With r²SCAN+rVV10, we obtain for the etch step (*N)2SiF2 + HCl(g) + H2O(g) → (*N)SiClF2 + *NH + H2O(g) (HCl breaking the Si-N back bond, with H2O as the proton's relay; once the site has reacted with 1 HF; the site also has a dative bond to *NH2) on (0001)-oriented β-Si3N4 covered by NH2 and NH species at respective areal densities of 6.0 and 6.0 per nm² (A_cell = 1.50 nm²) (remark: not checked against measurements; other bonds change too) a reaction energy (from the separated reactants to the separated products, at the best site found) of -1.04 eV.

With r²SCAN+rVV10//rev-vdW-DF2, we obtain for the MoF6* + H* → MoF5* + HF* step on the (110) facet of tetragonal-phase MoSi2 with Mo/Si termination (remark: this method puts whole depositions too far uphill) a reaction energy (each species adsorbed separately) of -0.66 eV.

Calculations on the reaction Si3H8* → SiH3SiH2SiH2* + H* on Si-terminated CoSi2(111) precovered with 2.7 Me-amd per nm² (1.49 nm² cell, Me-amd: N,N'-dimethylacetamidinate) with optB88-vdW//rev-vdW-DF2 (remark: not checked against measurements; the layer rearranges into a lower form than its reference; the layer has a lower arrangement that the search missed) yield a reaction energy (each species adsorbed separately) of -0.77 eV.

With RPBE//r²SCAN+rVV10, we obtain for the etch step *NH + HCl(g) → Cl (held as an anion, near the surface but with no covalent bond to it) + *NH-H (HCl splitting its H-Cl bond) on AlN(10-10) with all top-layer Al and N atoms singly terminated by OH and H, respectively (A_cell = 0.93 nm²) (remark: not checked against measurements; other bonds change too; the surface is metastable, as it has a lower form) a reaction energy (from the separated reactants to the product) of -0.15 eV.

With RPBE//rev-vdW-DF2, we obtain for the reaction Ni(tmeda)Cl2* + AlH2* → Ni(tmeda)Cl* + AlH2Cl* on Al-terminated Ni2Al3(10-11) (tmeda: tetramethylethylenediamine) (remark: this method puts whole depositions too far uphill) a reaction energy (each species adsorbed separately) of -0.73 eV.

With rev-vdW-DF2 on r²SCAN+rVV10 geometries, we obtain for the reaction Sn-O + H2O → Sn-OH + H-O of one molecule with one Sn-O bond in amorphous phase of SnO2 (lowest obtained in a survey of bonds of the same type) (remark: the same calculation in r2SCAN+rVV10 missed its lab check on reaction energies; a learned potential made the glass; the search is unsure in glasses with a metal; the attacked bond doesn't fully break) a reaction energy (from the free gas and the empty glass, negative if favourable) of -1.15 eV.

With optB88-vdW//rev-vdW-DF2, we obtain for the reaction Ru(CH3C(CH2)CC(CH2)CH3)(dmpd)* → Ru(dmpd)* + CH3C(CH2)CC(CH2)CH3* on Ru(10-11) (dmpd: 2,4-dimethylpentadienyl) (remark: this method puts whole depositions too far uphill; close to its periodic image, so may depend on the cell's size) a reaction energy (each species adsorbed separately) of -0.73 eV.

With r²SCAN+rVV10//rev-vdW-DF2, we obtain for the dissociation of adsorbed CH3OH to adsorbed CH3 and OH on the Rh(111) surface with PF3 preadsorbed at a coverage of 3.0 nm⁻² (slab cell with a surface area of 1.01 nm²) (remark: not checked against measurements; the slab's lower magnetic state isn't used) a reaction energy (each species adsorbed separately) of -0.28 eV.

With r²SCAN+rVV10//rev-vdW-DF2, we obtain for the reaction NiCl2* → NiCl* + Cl* on Ni-terminated δ-Ni2Si(100) (axes b < a < c) precovered with 3.8 N(CH3)2 per nm² (1.05 nm² cell) (remark: this method puts whole depositions too far uphill; the surface itself rearranges; the layer rearranges into a higher form than its reference, and a lower one may exist; may include the slab's own magnetism) a reaction energy (each species adsorbed separately) of -0.77 eV.

Calculations on the reaction GaMe3 → GaMe2* + Me* (dissociative adsorption) on bare Pt(111) (1.07 nm² cell) with r²SCAN+rVV10 (remark: not checked against measurements; its electronic state is in doubt) yield a reaction energy (from the separated reactants to the product) of -2.69 eV.

With RPBE//rev-vdW-DF2, we obtain for the reaction AlF2I* → AlFI* + F* on Al-terminated D023-ZrAl3(110) (remark: this method puts whole depositions too far uphill) a reaction energy (each species adsorbed separately) of 0.22 eV.

With optB88-vdW//rev-vdW-DF2, we obtain for the reaction MoHCp2* → MoH(Cp)* + (Cp)* on Si-terminated Mo5Si3(110) (remark: this method puts whole depositions too far uphill) a reaction energy (each species adsorbed separately) of -0.98 eV.

With optB88-vdW//rev-vdW-DF2, we obtain for HCOOH* → HCOO* + H* on Ir(111) precovered with 1.9 hfac nm⁻² (1.61 nm² cell, hfac: hexafluoroacetylacetonate) (remark: not checked against measurements) a reaction energy (each species adsorbed separately) of -0.58 eV.

Calculations on the reaction Si2H6* → 2 SiH3* on Ni/Si-terminated NiSi(111) precovered with 6.9 Cl per nm² (slab cell with a surface area of 1.16 nm²) with r²SCAN+rVV10//rev-vdW-DF2 (remark: not checked against measurements) yield a reaction energy (each species adsorbed separately) of -0.81 eV.

Calculations on the etch step (*Ge)(*Si)SiCl2 + Cl(g) → (*Ge)SiCl3 + *Si• (Cl• breaking the Si-Si back bond; once the site has reacted with 1 Cl2) on Si0.5Ge0.5(100)(2×1) with one Cl per dimer atom (1.22 nm² slab cell) with rev-vdW-DF2//r²SCAN+rVV10 (remark: not checked against measurements; includes the strain of a crowded layer; one random arrangement of the alloy; the path was followed in a higher electronic state; without the halogen atom's spin-orbit coupling) yield a reaction energy (from the separated reactants to the product) of -2.37 eV.

Calculations on the reaction Ru(Me-amd)* → Ru* + Me-amd* on Al/Ru-terminated RuAl(110) (Me-amd: N,N'-dimethylacetamidinate) with r²SCAN+rVV10//rev-vdW-DF2 (remark: this method puts whole depositions too far uphill; the slab's lower magnetic state isn't used) yield a reaction energy (each species adsorbed separately) of 0.24 eV.

With optB88-vdW//rev-vdW-DF2, we obtain for BN(C(CH3)(NCH3))(CH3)* → Me-amd* + B* on Co(0001) (Me-amd: N,N'-dimethylacetamidinate) (remark: not checked against measurements) a reaction energy (each species adsorbed separately) of 1.18 eV.

Calculations on the elementary step CCCHC(CF)O* → CCCHC(C)O* + F* on the Al/Cu-terminated θ-CuAl2(101) surface with rev-vdW-DF2 (remark: not checked against measurements) yield a reaction energy (each species adsorbed separately) of -1.94 eV.

Calculations on the reaction Si-O + CH3OH → Si-OCH3 + H-O of one molecule with one Si-O bond in amorphous phase of Si2N2O (representative scissile bond of 1.64 Å, attacked Si center bearing 1 O and 3 N, departing O 2-fold coordinated by Si with a bond angle of 128°) with r²SCAN on r²SCAN+rVV10 geometries (remark: the same calculation in r2SCAN+rVV10 missed its lab check on reaction energies; a learned potential made the glass; other bonds change too; the attacked bond doesn't fully break) yield a reaction energy (from the free gas and the empty glass, negative if favourable) of 2.52 eV.

With RPBE//rev-vdW-DF2, we obtain for the decomposition of surface-bound HCOOH to surface-bound COOH and H on Mo(110) with 1.8 coadsorbed CH2CHCHCH2 per nm² (slab cell with a surface area of 1.12 nm²) (remark: not checked against measurements; the layer has a lower arrangement that the search missed) a reaction energy (each species adsorbed separately) of -0.67 eV.

With rev-vdW-DF2//r²SCAN+rVV10, we obtain for the reaction O-GaEt2* + H2O2 → O-GaEt(OOH)* + C2H6 (co-reactant's ligand exchange; following O-H* + GaEt3 → O-GaEt2* + C2H6; the grafted Ga is bonded to one O and one OH of the surface) on α-cristobalite SiO2(101) with 4.9 single silanols per nm² (1.63 nm² cell) (remark: not checked against measurements) a reaction energy (from the separated reactants to the separated products) of -0.83 eV, a reaction energy (from the separated reactants to the separated products, at the best site found) of -1.10 eV, a reaction energy (from the separated reactants to the adsorbed products, before desorption) of -0.90 eV and a desorption energy of the gaseous product of 0.06 eV.

With PBE0-D3(BJ) on r²SCAN+rVV10 geometries, we obtain for the reaction Al-O + H2S → Al-SH + H-O of one molecule with one Al-O bond in amorphous phase of LaAlO3 (attack at Al with 4 O nearest neighbors, breaking a typical 1.72 Å bond to O, which has 1 Al and 2 La neighbors and bond angles of 127° and 127° with that bond) (remark: the same calculation in r2SCAN+rVV10 missed its lab check on reaction energies; a learned potential made the glass; other bonds change too; the search is unsure in glasses with a metal; the molecule falls apart with no barrier; the attacked bond doesn't fully break; includes a lasting rearrangement of the glass) a reaction energy (from the free gas and the empty glass, negative if favourable) of 1.08 eV.

Calculations on the etch step *Al + *OH + HCl(g) → *Al-Cl + H2O(g) (HCl turning OH into H2O) on hydroxylated α-Al2O3(0001) with 5.1 terminal and 5.1 bridging OH per nm² (A_cell = 1.37 nm²) with RPBE//r²SCAN+rVV10 (remark: not checked against measurements) yield a reaction energy (from the separated reactants to the separated products) of -0.28 eV, a reaction energy (from the separated reactants to the adsorbed products, before desorption) of -0.42 eV and a desorption energy of the gaseous product of 0.13 eV.

With r²SCAN+rVV10, we obtain for the reaction O-H* + O-AlMe2* → (O)2AlMe* + CH4 (later ligand exchange; following O-H* + AlMe3 → O-AlMe2* + CH4; the grafted Al is bonded to two O and one OH of the surface) on hydroxylated monoclinic HfO2(001), with 7.6 bridging OH per nm² (1.06 nm² cell) (remark: not checked against measurements) a reaction energy (to the separated products, at the best site found) of -0.85 eV.